Simulation summary

r²SCAN+SOC run on Sc₄BiSb₃S₄ (space group No. 107) finished: electronic DOS in a window of about ±0.4 eV centered on the Fermi energy = 0.421 states/eV per atom
HSE06 run on Fe6BSiGe (space group P-6) finished: electronic DOS in a window of about ±0.4 eV centered on the Fermi energy = 0.268 states/eV per atom, electron spin polarization in an energy window around EF = -18.79 %, maximum site-projected spin moment = 2.749 μB, excess enthalpy over a mechanical mixture of P6̄2m Fe₆BGe₂ and P6̄2m Fe₆BSi₂ = -2.659 meV atom⁻¹
HSE06 run on NbTaV (space group Imma) finished: electronic DOS in a window of about ±0.4 eV centered on the Fermi energy = 0.910 states/eV per atom, highest Γ-point phonon frequency of the simulation cell = 316.2 cm^-1, excess enthalpy over a mechanical mixture of Fd3̄m NbV₂ and Fd3̄m NbTa₂ = 5.845 meV atom⁻¹
HSE06 run on palladium indium antimonide (Pd₉InSb₂) (space group No. 164), same cell size and shape as Ni₉InSb₂ finished: electronic DOS in a window of about ±0.4 eV centered on the Fermi energy = 0.167 states/eV per atom
r²SCAN+rVV10 run on Hg₅MnSe₂Te₄ (space group No. 156) (remark: not the ground state) finished: electronic DOS in a window of about ±0.4 eV centered on the Fermi energy = 0.057 states/eV per atom, electron spin polarization in an energy window around EF = 35.46 %, maximum site-projected spin moment = 4.527 μB
HSE06 run on ordered Sc₂Hf₀.₅Zr₀.₅In (space group No. 139) finished: electronic DOS in a window of about ±0.4 eV centered on the Fermi energy = 0.714 states/eV per atom, Hill-averaged shear modulus GH = 48.15 GPa, E_VRH = 119.6 GPa, highest Γ-point phonon frequency of the simulation cell = 242.3 cm^-1, excess enthalpy over a mechanical mixture of P4/mmm Sc₂ZrIn and P4/mmm Sc₂HfIn = 0.239 meV atom⁻¹, ν_VRH = 0.242
HSE06 run on Ni3O8 (space group R-3) (remark: not the ground state) finished: electronic DOS in a window of about ±0.4 eV centered on the Fermi energy = 0.160 states/eV per atom, electron spin polarization in an energy window around EF = 100 %, maximum site-projected spin moment = 1.646 μB
HISS run on PdCu3 (space group R-3m) finished: electronic DOS in a window of about ±0.4 eV centered on the Fermi energy = 0.223 states/eV per atom
LAK run on Ti₂Pd intermetallic (space group No. 69) finished: electronic DOS in a window of about ±0.4 eV centered on the Fermi energy = 0.666 states/eV per atom
rev-vdW-DF2 run on ordered Ta₀.₅Nb₀.₅Pt₂Al₃ (space group No. 139) finished: electronic DOS in a window of about ±0.4 eV centered on the Fermi energy = 0.346 states/eV per atom
PBEsol run on Y6Zn4InGa (space group C2/m) finished: electronic DOS in a window of about ±0.4 eV centered on the Fermi energy = 0.779 states/eV per atom, Hill-averaged shear modulus GH = 37.05 GPa, E_VRH = 93.97 GPa, ν_VRH = 0.268, isotropic aggregate VP = 4.407 km/s, S-wave velocity of the polycrystalline material = 2.481 km/s
HISS run on titanium tin indium oxide (Ti₅SnIn₂O₂) (space group No. 139) finished: electronic DOS in a window of about ±0.4 eV centered on the Fermi energy = 0.508 states/eV per atom, highest Γ-point phonon frequency of the simulation cell = 575.2 cm^-1
PBEsol run on LaIrIn2 (space group Cmcm) finished: electronic DOS in a window of about ±0.4 eV centered on the Fermi energy = 0.518 states/eV per atom
r²SCAN-L run on InSb-IV (space group Cmcm), +2.4% uniaxial strain along [001], other dimensions held finished: electronic DOS in a window of about ±0.4 eV centered on the Fermi energy = 0.414 states/eV per atom, uniaxial stress (tension positive) = 0.733 GPa
r2SCAN run on ordered BaMg₀.₅Cd₀.₅Zn₂Au₂ (space group No. 12) finished: electronic DOS in a window of about ±0.4 eV centered on the Fermi energy = 0.424 states/eV per atom
LAK run on hafnium titanium carbide (HfTi₂C₃) (space group No. 156) finished: electronic DOS in a window of about ±0.4 eV centered on the Fermi energy = 0.108 states/eV per atom